First-principles data

Within r2SCAN+rVV10, for the best-conducting or the mean polarisation, NaSc3S4 (R-3m) is found to have an Epl of the lowest plasmon mode (best-conducting or average polarization) of 1.90 eV.

Within DFT (r2SCAN), Si(BO3)F (R3) is found to have a net magnetization of 0.00 μ_B/atom.

Within r2SCAN+rVV10, CsRb2InAs2 (Ibam) (temperature: 300) is found to have a lattice thermal conductivity along the c axis at 300 K (BTE, r2SCAN) of 0.64 W/(m K).

NaHf5Al4C8 (R-3m) was studied in DFT (r2SCAN), where its D_calc equals 8.34 g/cc, its energy above the convex hull of competing phases equals 41 meV/atom, its cohesive energy per atom equals 6.67 eV per atom and its density of states at the Fermi level equals 0.06 per eV per atom.

Within Boltzmann equation in PET-OMat, on a structure that the potential relaxed and DFT didn't, Mn3H2F8 (C2/m) (temperature: 300) (remark: without scattering by spins) is found to have a bb component of the lattice thermal conductivity tensor at 300 K (BTE with MLIP force constants) of 3.31 W/(m K) and a lattice thermal conductivity along [001] at 300 K obtained by solving the BTE with MLIP force constants of 1.47 W/(m K).

Within DFT (r2SCAN), PtGeO4 (I41md) is found to have an average volume per atom of 10.1 A^3/atom.

Within r2SCAN, for its lowest face, Po2Te (P-3m1) is found to have a surface formation energy per unit area of 0.11 J/m² and a work function of 4.46 eV.

Within DFT (PBEsol), YAu2O4 (I41/a) is found to have an average volume per atom of 12.6 A^3/atom.

RbKCa2W2Re2O16 (P2) was studied in DFT (r2SCAN), where its heat of formation equals -2.44 eV per atom.

Within r2SCAN+rVV10, NaMgPdAgBiSb (R3m) is found to have a net magnetization of 0.00 μ_B/atom.

Ba4Pd (I4/mmm) was studied in r2SCAN+rVV10, where its net magnetization equals 0.00 μ_B/atom.

TiV2O6 (Cm) was studied in r2SCAN+U, where its shear modulus equals 79 GPa and its elastic modulus (E) equals 202 GPa.

Mg2IrTcO6 (P-1) was studied in DFT (r2SCAN), where its D_calc equals 6.85 g/cc, its energy above the convex hull of competing phases equals 72 meV/atom and its cohesive energy per atom equals 5.29 eV per atom.

TaFeCo4 (P3m1) was studied in r2SCAN, at 300 K with vibrations, where its V(300 K) from r2SCAN with phonon contributions equals 12.36 A^3/atom.

Within r2SCAN+rVV10, Sn3IrF3 (R-3c) is found to have a heat of formation of -1.73 eV per atom.

Within hybrid DFT (HSE06), K2FeGeO4 (I-4) is found to have a frequency ω of the mode with the highest IR intensity at the HSE06 level of 710 cm^-1, a HSE06 integrated intensity of the strongest infrared band of 1277 km/mol per formula unit, a volume-normalized sum of all IR mode intensities calculated with HSE06 of 32.65 km/mol per Å³, a relative contribution of the most intense peak to the total infrared intensity at the HSE06 level of 32 % and a maximum phonon frequency ω_max at Γ (HSE06, no NAC) of 780 cm^-1.

Within DFT (r2SCAN), Zn2Sn3O8 (C2/m) is found to have a net magnetization of 0.00 μ_B/atom.

Ag2AuGe2Si3P6(22-1) surface (Cm) was studied in DFT (r2SCAN) (remark: may be polar), where its surface energy σ equals 1.01 J/m².

Within hybrid DFT (HSE06), Tb4Hf3O12 (P-1) (temperature: 300) is found to have a highest principal lattice thermal conductivity at 300 K from the Peierls–Boltzmann equation with the HSE06 hybrid functional of 3.27 W/(m K), a mean lattice contribution to the thermal conductivity at 300 K with all elements monoisotopic (Boltzmann equation, HSE06) of 2.79 W/(m K), a relative weight of the four-phonon channel in the scattering of phonons that carry heat, from HSE06-based Boltzmann transport at 300 K of 14.0 %, a cutoff MFP giving half of the total lattice thermal conductivity at 300 K by the BTE with the HSE06 hybrid functional of 34.5 nm, a lattice thermal conductivity κa at 300 K (Boltzmann transport, HSE06 hybrid functional) of 2.82 W/(m K) and a BTE-calculated LTC along the b axis at 300 K using HSE06 of 2.89 W/(m K).

Within r2SCAN, from the optical spectrum, SrPd2Al2 (P4/nmm) is found to have a plasma frequency of the conduction electrons of 5.02 eV.

Within DFT (r2SCAN), SrSnTe2 (C2/m) is found to have a heat of formation of -1.11 eV per atom.

Within r2SCAN+U, Cu3TiTa3O11 (C2/c) is found to have a net magnetization of 0.00 μ_B/atom.

Within DFT (r2SCAN), MoRuP8 (P-31c) (spin-restricted) is found to have a shear modulus of 124 GPa and an elastic modulus (E) of 293 GPa.

Within r2SCAN+U, CuBeO2 (P42/mmc) (temperature: 300) (remark: without scattering by spins) is found to have a maximum directional κL at 300 K from the r2SCAN+U phonon Boltzmann transport equation of 84.39 W/(m K), a r2SCAN+U BTE mean phonon thermal conductivity at 300 K neglecting phonon-isotope scattering of 74.68 W/(m K), an a-axis lattice thermal conductivity κ_lat at 300 K (r2SCAN+U, phonon BTE) of 84.39 W/(m K), a r2SCAN+U phonon thermal conductivity in the b direction at 300 K from the Boltzmann transport equation of 84.39 W/(m K) and a κph ∥ c (300 K, BTE, r2SCAN with Hubbard U) of 44.59 W/(m K).